gas-phase reaction Mo(MeCp)(CO)(NO) + Si(OH)(OSiH3)3 → MoH(OSi(OSiH3)3)(MeCp)(CO)(NO), second reactant: a molecular model of a lone silanol; surface modeled: silica by transition-state theory with Eckart tunneling on ωB97M-V//ωB97X-D3(BJ) (remark: not checked against measurements; overstated, as the saddle lies below the reactants) → log10 of the reaction probability per collision (100 °C, high-pressure limit) -4.4, log10 of the reaction probability per collision (200 °C, high-pressure limit) -5.3, log10 of the reaction probability per collision (300 °C, high-pressure limit) -5.8, log10 of the reaction probability per collision (400 °C, high-pressure limit) -6.2
the gas-phase ligand exchange Sn(CH3)4 + Si(CH3)3(N(CH3)2) → Sn(N(CH3)2)(CH3)3 + Si(CH3)4 by transition-state theory with Eckart tunneling on ωB97M-V//ωB97X-D3(BJ) (remark: not checked against measurements) → log10 of the reaction probability per collision (100 °C, high-pressure limit) -37.0, log10 of the reaction probability per collision (200 °C, high-pressure limit) -30.8, log10 of the reaction probability per collision (300 °C, high-pressure limit) -26.8, log10 of the reaction probability per collision (400 °C, high-pressure limit) -23.9
homogeneous gas reaction MoO2Br2 + HCOOH → MoO(HCOO)(OH)Br2 (addition route) by transition-state theory with Eckart tunneling on ωB97M-V//ωB97X-D3(BJ) (remark: not checked against measurements; may be far slower at low pressure) → log10 of the reaction probability per collision (100 °C, high-pressure limit) -8.5, log10 of the reaction probability per collision (200 °C, high-pressure limit) -8.0, log10 of the reaction probability per collision (300 °C, high-pressure limit) -7.6, log10 of the reaction probability per collision (400 °C, high-pressure limit) -7.3
gas-phase reaction Ru(cod)(CO)2 + CH4 → RuH(CH3)(cod)(CO)2, cod: 1,5-cyclooctadiene by transition-state theory with Eckart tunneling on ωB97M-V//ωB97X-D3(BJ) (remark: this method missed its lab check on rates; may be far slower at low pressure) → log10 of the reaction probability per collision (100 °C, high-pressure limit) -11.9, log10 of the reaction probability per collision (200 °C, high-pressure limit) -10.4, log10 of the reaction probability per collision (300 °C, high-pressure limit) -9.3, log10 of the reaction probability per collision (400 °C, high-pressure limit) -8.6
homogeneous gas reaction in which Pt(CH3)2(CO)2 oxidatively adds CH3OH to afford PtH(CH3O)(CH3)2(CO)2 by transition-state theory with Eckart tunneling on ωB97M-V//ωB97X-D3(BJ) (remark: this method missed its lab check on rates; may be far slower at low pressure) → log10 of the reaction probability per collision (100 °C, high-pressure limit) -44.9, log10 of the reaction probability per collision (200 °C, high-pressure limit) -36.7, log10 of the reaction probability per collision (300 °C, high-pressure limit) -31.3, log10 of the reaction probability per collision (400 °C, high-pressure limit) -27.4
gas-phase addition MoO2(acac)2 + BCl3 → MoO(BCl2O)(acac)2Cl, acac: acetylacetonate by transition-state theory with Eckart tunneling on ωB97M-V//ωB97X-D3(BJ) (remark: not checked against measurements; overstated, as the saddle lies below the reactants; may be far slower at low pressure) → log10 of the reaction probability per collision (100 °C, high-pressure limit) -5.8, log10 of the reaction probability per collision (200 °C, high-pressure limit) -6.0, log10 of the reaction probability per collision (300 °C, high-pressure limit) -6.1, log10 of the reaction probability per collision (400 °C, high-pressure limit) -6.2
CoCl2 + SiHCl3 → Co(SiCl3)Cl + HCl (silylation, gas phase) by transition-state theory with Eckart tunneling on ωB97M-V//ωB97X-D3(BJ) (remark: not checked against measurements) → log10 of the reaction probability per collision (100 °C, high-pressure limit) -22.4, log10 of the reaction probability per collision (200 °C, high-pressure limit) -18.4, log10 of the reaction probability per collision (300 °C, high-pressure limit) -15.8, log10 of the reaction probability per collision (400 °C, high-pressure limit) -14.0
gas-phase reaction NbHF4 + H2 → NbH2F3 + HF by transition-state theory with Eckart tunneling on ωB97M-V//ωB97X-D3(BJ) (remark: this method missed its lab check on rates) → log10 of the reaction probability per collision (100 °C, high-pressure limit) -24.1, log10 of the reaction probability per collision (200 °C, high-pressure limit) -19.7, log10 of the reaction probability per collision (300 °C, high-pressure limit) -16.8, log10 of the reaction probability per collision (400 °C, high-pressure limit) -14.8